compound & symmetry & functional & r2SCAN electronic dielectric constant \\
\hline
NaAlS2 & I-42d & DFT-r2SCAN & 3.75 \\